{"formula": "H_i defect in amorphous In-Zn oxide, cation ratio In:Zn = 1:2", "xc": "HSE06 hybrid DFT", "remark": "a learned potential made the glass; not checked against measurements; the RPA puts such levels lower in energy", "standard deviation over samples of the transition level (+1/-1, between each charge's most stable site, counting only the hydride at -1) [eV]": 0.09}
{"formula": "interstitial H in amorphous In-Zn oxide (In:Zn = 2:1)", "xc": "HSE06 (relaxed in HSE06)", "remark": "a learned potential made the glass; not checked against measurements; the RPA puts such levels lower in energy", "standard deviation over samples of the transition level (+1/-1, between each charge's most stable site, counting only the hydride at -1) [eV]": 0.11}
{"formula": "interstitial hydrogen in low-density amorphous InGaZnO₄ (5.24 g/cm³)", "xc": "r2SCAN meta-GGA", "remark": "a learned potential made the glass; not checked against measurements; the RPA puts such levels lower in energy", "standard deviation over samples of the transition level (+1/-1, between each charge's most stable site, counting only the hydride at -1) [eV]": 0.11}
{"formula": "oxygen vacancy in amorphous In–Ga–Zn–O (In:Ga:Zn = 1:1:4)", "xc": "DD-PBE0", "remark": "a learned potential made the glass; not checked against measurements", "standard deviation over samples of the transition level (+2/0, between each charge's most stable site) [eV]": 0.17}
{"formula": "H_i defect in amorphous In-Ga-Zn oxide, cation ratio In:Ga:Zn = 4:1:1", "xc": "HSE06 (relaxed in HSE06)", "remark": "a learned potential made the glass; not checked against measurements; the RPA puts such levels lower in energy; some of its traps are shallow in r2SCAN, and may ionise in a larger cell", "standard deviation over samples of the transition level (+1/-1, between each charge's most stable site) [eV]": 0.11}
{"formula": "an O vacancy in amorphous In-Zn oxide (In:Zn = 1:1)", "xc": "HSE06 (relaxed in HSE06)", "remark": "a learned potential made the glass; not checked against measurements; the RPA puts such levels lower in energy; some of its traps are shallow in r2SCAN, and may ionise in a larger cell", "standard deviation over samples of the transition level (+2/0, between each charge's most stable site) [eV]": 0.12}
{"formula": "interstitial H in amorphous In-Ga-Zn oxide (In:Ga:Zn = 4:2:3)", "xc": "DD-PBE0", "remark": "a learned potential made the glass; not checked against measurements; some of its traps are shallow in r2SCAN, and may ionise in a larger cell", "standard deviation over samples of the transition level (+1/-1, between each charge's most stable site) [eV]": 0.25}
{"formula": "H_i defect in amorphous In-Ga-Zn oxide, cation ratio In:Ga:Zn = 3:1:2", "xc": "HSE06 hybrid DFT", "remark": "a learned potential made the glass; not checked against measurements; the RPA puts such levels lower in energy", "standard deviation over samples of the transition level (+1/-1, between each charge's most stable site, counting only the hydride at -1) [eV]": 0.08}